Calculated properties

crystal, symmetry, system, method, total magnetization of the cell [μB], highest spin magnetic moment among all atomic sites [μB]
AgRhF4, P2_1/c, "Pd atom occupying a Rh lattice site (Pd_Rh), sublattice concentration 1/4", mBEEF, 1, 0.768